First-principles data

HSE06 on r2SCAN geometries run on InGaZnO₄ in the amorphous phase, Zn atom (bonded to 4 O; 2.40 Å from the defect) at interstitial H (charge -1; as a hydroxyl; nearest metals Zn at 2.4 Å, Zn at 2.4 Å, Zn at 2.5 Å, In at 2.7 Å and Ga at 2.8 Å) (remark: such values missed their lab check; a learned potential made the glass; metals trap two of the electrons, and in HSE06 such forms are almost never as stable as charge +1; includes a lasting rearrangement of the glass) finished: quadrupole coupling C_Q of ⁶⁷Zn = -30.1 MHz
RPBE//rev-vdW-DF2 run on AlHCl* on Mo(110) (remark: the same calculation in rev-vdW-DF2 missed its lab check; some starts fell apart, so it may be short-lived) finished: formation energy (against Al(s) and HCl(g)) = -2.45 eV
DFT-r2SCAN run on W at the Σ13 (31-40)[0001] STGB in hcp Ru, A = 0.83 nm² per solute (remark: not checked against measurements; the host has moments that may be an artifact) finished: free-surface segregation energy from a substitutional site in bulk Ru (negative if bound) (solute left where the cleavage finds it) = 0.20 eV
transition-state theory on RPBE//r2SCAN+rVV10 run on (0001) LaF₃ surface, ligand transfer F* + SiCl4 → Cl* + SiFCl3, which hands Cl to a top La atom (originally bonded to 9 F; already with 2 Cl in place of as many F), 1.33 nm² supercell (remark: r2SCAN+rVV10 missed its lab check on barriers; a higher saddle may lie on the way; other bonds change too) finished: log10 of the rate of crossing the barrier in s⁻¹ (from the gas at 1 Torr, per free site, 150 °C) = -16.5, log10 of the rate of crossing the barrier in s⁻¹ (from the gas at 1 Torr, per free site, 250 °C) = -13.2, log10 of the rate of crossing the barrier in s⁻¹ (from the gas at 1 Torr, per free site, 350 °C) = -10.9
r2SCAN+rVV10 with PBEsol's Born charges and ε∞ run on coherent rutile TiO₂/GeO₂ multilayer with periodic (110) stacking, 1 and 3 cation planes in turn, stress-free, space group Pmmm, the ideal rutile cell's axes a ≤ b, single domain at 0 K and fixed strain (remark: this method missed its lab check; functionals disagree on whether it's polar; undoped rutile TiO2 comes out much too soft) finished: lowest principal static permittivity = 18.4, middle principal static permittivity = 26.3, highest principal static permittivity = 182
rev-vdW-DF2 run on the transition state for diffusion of N into the stepped Ir(211) surface, 1.4 N atoms/nm², between its most stable site up to 2.15 Å deep and that 2.15 to 4.3 Å deep finished: vibrational frequency of N in the fixed host (lower of two modes across the path) = 679 cm⁻¹, vibrational frequency of N in the fixed host (higher of two modes across the path) = 836 cm⁻¹
PBE0-D3(BJ) run on gas-phase reaction Rh(iPr-amd)(chd) + NH3 → Rh(NH2)(chd) + HiPr-amd, chd: 1,3-cyclohexadiene, iPr-amd: N,N'-diisopropylacetamidinato (remark: not checked against measurements; the saddle lies below the separated products; the barrier from the reactants' complex may be much higher) finished: activation enthalpy at 298 K (one step, from separated reactants) = 1.7 kJ/mol, activation entropy at 298 K and 1 bar (one step, from separated reactants) = -172 J/(mol K)
DD-RSH-CAM run on sinoite (Si₂ON₂), substitutional Ru on the Si site (Ru_Si) finished: zero phonon line (hole capture at charge -1) = 4.30 eV, relaxation energy (hole capture at charge -1) = 1.28 eV, mean phonon energy (hole capture at charge -1) = 85 meV, lower bound on the Huang Rhys factor (hole capture at charge -1) = 15.1, classical barrier to nonradiative capture (hole capture at charge -1) = 1.77 eV, emission peak if radiative (hole capture at charge -1) = 3.01 eV
DFT-r2SCAN run on AlTiN₂ in I4₁/amd, chemically ordered alloy finished: lattice constant a = 4.155 Å, lattice constant c = 8.316 Å
rev-vdW-DF2 run on otherwise H-covered Si(110), band of the Si-H stretch of SiH bonded to three Si (2 modes per cell) at the reacting site before the step Cl* + H* → HCl(g) (at two bonded surface atoms (Ge-Cl and Ge-H)), 1.3 nm² cell (remark: not checked against measurements) finished: infrared intensity (per cell, field normal to the surface) = 11 km/mol
B3LYP-D4/C-PCM with 12 explicit outer waters run on aqueous-phase [La(HO₂)₂(H₂O)₅]+, tricapped trigonal prismatic, singlet, ligand bound by 2 O and 2 OH, protonated at coordinated O ×2; ligand, in any protonation state: peroxide finished: mean bond length from La to the ligand's O = 2.480 Å, mean bond length from La to the ligand's OH = 2.640 Å, mean bond length from La to water = 2.689 Å, number of hydrogen bonds donated to the outer waters = 11, number of hydrogen bonds accepted from the outer waters = 6
PBE0-D3(BJ)//ωB97X-D3(BJ) run on gas-phase dissociative ionization e⁻ + AlH2(SMe) → AlH2 + SMe⁺ + 2 e⁻ (remark: not checked against measurements) finished: thermochemical threshold energy at 0 K = 12.87 eV
r2SCAN + Boltzmann transport with a constant mean free path run on NiLa in Cmcm, structure optimized with r2SCAN, axes chosen so that b > c > a (remark: this method missed its lab check; so anisotropic that a polycrystal's value can lie far from the mean) finished: ordinary weak-field Hall coefficient at 295 K (negative if electron-like) (field along a) = -3.00 ×10⁻¹⁰ m³/C, ordinary weak-field Hall coefficient at 295 K (negative if electron-like) (field along b) = 0.088 ×10⁻¹⁰ m³/C, ordinary weak-field Hall coefficient at 295 K (negative if electron-like) (field along c) = 0.017 ×10⁻¹⁰ m³/C, ordinary weak-field Hall coefficient at 295 K (negative if electron-like) (averaged over directions) = -0.967 ×10⁻¹⁰ m³/C
ωB97M-V//r2SCAN+rVV10 run on otherwise Cl-passivated Si(001)-2×1 surface, reaction SiH2(g) → SiH2* (addition to dangling bonds; the Si atom bridges the two sites) at the two atoms of one dimer (bare Ge and bare Ge), 2.36 nm² supercell (remark: not checked against measurements; a structure isn't fully relaxed) finished: reaction energy (from the separated reactants to the product) = -3.21 eV
PBEsol on rescaled r2SCAN geometries (VASP) run on SiC in P6₃mc, substitutional Al on the Si site at the (4,1) stacking fault on the (0001) plane, 4H crystal, Zhdanov numbers ordered toward the Si face, Q = -1, vs. the same defect on a hexagonal bulk site on the energetically favored side of the polar fault (remark: not checked against measurements; uncertain by about 0.005 eV from the potential step across the fault) finished: site energy (0.3 Å from the fault's middle towards the cation face, in cubic stacking) = 0.018 eV, site energy (2.2 Å from the fault's middle towards the anion face, in cubic stacking) = 0.085 eV, site energy (2.8 Å from the fault's middle towards the cation face, in hexagonal stacking) = -0.062 eV
r2SCAN on r2SCAN+rVV10 geometries run on GaAs(100)-(2×2), ending in As dimers with one H each, surface As atom (bonded to H, As and 2 Ga; 0.4 Å below the surface's top heavy atom; one of 4 alike) finished: Bader charge of As (ground state) = -0.09 e, Bader charge of As (with the core hole, counting its charge) = -0.27 e
DD-PBE0 on HSE06 geometries run on InP, In vacancy (V_In), charge -2, spin 1/2, about C3v symmetry, nucleus: In with 4 P at 2.56 Å, 4.79 Å from the atom with the most spin, mean of 3 alike finished: net spin on the atom (in its Voronoi cell) = -0.001 electrons
r2SCAN+rVV10 run on Si₄O₅N₂ glass, one Kr atom, TS at one cell's bottleneck, 7 Si/3 N/4 O ring, center 2.1 Å from nearest undisplaced glass atom, min. contact Kr–O 2.56 Å (remark: a learned potential made the glass) finished: harmonic wavenumber of the guest with the glass held still (highest mode) = 240 cm-1, harmonic wavenumber of the guest with the glass held still (2nd highest mode) = 140 cm-1
rev-vdW-DF2 run on SiCl adsorbed on Ni/Si-terminated NiSi(111), supercell area of 1.16 nm² (remark: not checked against measurements; the surface itself rearranges; at best metastable in rev-vdW-DF2) finished: mean formation energy per adsorbate (11.2 per nm², against SiH4(g), HCl(g) and H2(g)) = -0.77 eV
HSE06 + Boltzmann transport with a constant relaxation time run on Cu₄Zr₃Ge₂ in P-62m, at the r2SCAN equilibrium geometry (remark: the same calculation in r2SCAN missed its lab check on Hall coefficients for a constant mean free path) finished: ordinary weak-field Hall coefficient at 295 K (negative if electron-like) (field along a) = -1.51 ×10⁻¹⁰ m³/C, ordinary weak-field Hall coefficient at 295 K (negative if electron-like) (field along c) = 2.45 ×10⁻¹⁰ m³/C, ordinary weak-field Hall coefficient at 295 K (negative if electron-like) (averaged over directions) = -0.187 ×10⁻¹⁰ m³/C
r2SCAN+rVV10 run on freestanding ZrO₂ membrane with (100) faces and 8 cation layers, derived from the tetragonal P42/nmc polymorph, indices w.r.t. 3.6×3.6×5.2 Å cell, 1×2 in-plane repeat, clean (remark: not checked against measurements; it may have no barrier to the lower form; only metastable; the k-mesh can miss a band edge) finished: electron affinity (from the bulk band edge, face with the higher vacuum level) = 2.51 eV, electron affinity (from the bulk band edge, face with the lower vacuum level) = 2.10 eV
ωB97M-V//ωB97X-D3(BJ) run on the gas-phase ion-pair formation e⁻ + SiCl2(OSiH3) → SiCl(OSiH3)⁺ + Cl⁻ + e⁻ (remark: not checked against measurements) finished: thermochemical threshold energy at 0 K = 8.17 eV
DFT-HSE06 run on Pca2₁ Hf₀.₅Zr₀.₅O₂ with 3.12% C on the cation sites, zero stress, single Zr₁₆Hf₁₅CO₆₄ SQS, single domain, axis 1 ∥ long axis, axis 3 ∥ P (fluorite reference) (remark: not checked against measurements) finished: piezoelectric constant e33 = -1.02 C/m², piezoelectric constant e31 = -1.76 C/m², piezoelectric constant e32 = -1.40 C/m², piezoelectric constant e15 = -0.31 C/m², piezoelectric constant e24 = 0.46 C/m²
r2SCAN with semicore states run on amorphous ternary oxide containing gallium and zinc in a mole ratio of 1 to 2, Zn atom (bonded to 4 O at 1.88 to 2.24 Å), pristine, quenched model 1 (remark: such values missed their lab check; a learned potential made the glass) finished: quadrupole coupling C_Q of ⁶⁷Zn = 32.5 MHz
ωB97M-V//ωB97X-D3(BJ) run on gaseous SnOF2, name: difluorooxotin finished: Sn 5s share of the extra electron's orbital in the relaxed anion = 42 %, Sn 5p share of the extra electron's orbital in the relaxed anion = 25 %, F 2p share of the extra electron's orbital in the relaxed anion = 17 %, O 2p share of the extra electron's orbital in the relaxed anion = 11 %, share of the extra electron's orbital in the relaxed anion that lies outside the free atoms' occupied shells = 5 %, root-mean-square radius of the extra electron's orbital in the relaxed anion = 1.8 Å
r2SCAN+rVV10 run on single Mn atom on free-standing monolayer 1H-WS₂ with a single W vacancy, adsorption site, 80-atom periodic sheet finished: highest filled level relative to the vacuum (on the atom's side) = -5.20 eV, lowest empty level relative to the vacuum (on the atom's side) = -4.78 eV
DFT (LDA) run on Gd-substituted wurtzite GaN (16.7% cation-site substitution), (0001) layer biaxially strained by -1%, one Ga₄₀Gd₈N₄₈ quasirandom cell, no configurational averaging (remark: not checked against measurements) finished: static permittivity perpendicular to c (at fixed strain) = 10.89, static permittivity along c (at fixed strain) = 12.56
optB88-vdW//rev-vdW-DF2 run on BH₂Cl* → BHCl* + H* on Co(0001) (remark: not checked against measurements) finished: reaction energy (each species adsorbed separately) = -0.04 eV
DFT-r2SCAN run on a-InGaZnO (In:Ga:Zn = 5:1:6), Zn atom (with a share of the trapped electrons; neighbours O at 1.99, 2.00 and 2.01 Å; nearest metal Ga at 2.54 Å; 1.72 Å from the defect) at an O vacancy (charge 0; the missing O was bonded to 1 In, 1 Ga and 1 Zn; nearest metals Ga at 1.5 Å, Zn at 1.7 Å, In at 2.4 Å, Zn at 3.2 Å and In at 3.7 Å) (remark: a learned potential made the glass) finished: gain of s electrons in the atom's sphere (relative to the same atom without the defect) = 0.04
a mean-field microkinetic model on RPBE//rev-vdW-DF2 (worse than guessing on published processes) run on three-step thermal ALD of CoSi with Co₂(CO)₈, SiHCl₃ and H₂ pulses, in that order, on CoSi(100) with mixed Co–Si termination, doses: 10 Pa for 2 s then 100 Pa for 10 s then 100 Pa for 10 s, with 5 s purges (remark: this model missed its lab check; growth from the precursor alone may be false; the model has no sink for the precursor's carbon, so any that stays limits growth; unlimited, CVD-like growth from an endless supply of gas, off the film's composition, with solid SiO2 favoured) finished: net Co growth per cycle (100 °C) = 42 atoms/nm², net Si growth per cycle (100 °C) = 0.091 atoms/nm²
DFT-PBEsol run on Mo_2/β-Si₃N₄(10-10) with surface NH₂ and NH densities of 4.5 and 4.5 nm⁻², respectively, lowest total energy among the structures sampled, no cluster-surface reaction (remark: the same calculation in r2SCAN+rVV10 missed its lab check; may include a change of the surface itself; rests on an intact structure that is metastable against reacting with the surface) finished: binding energy per atom against isolated adatoms (positive if bound) = 2.50 eV, energy to detach one atom as an isolated adatom = 5.00 eV
detailed balance with unit sticking on rev-vdW-DF2 run on Hacac adsorbed on Si-terminated PtSi(011) (axes b < a < c), Hacac: acetylacetone (enol) (remark: this method missed its lab check on binding energies) finished: log10 of the desorption rate constant in s⁻¹ (200 °C) = -1.5, log10 of the desorption rate constant in s⁻¹ (300 °C) = 2.0, log10 of the desorption rate constant in s⁻¹ (400 °C) = 4.4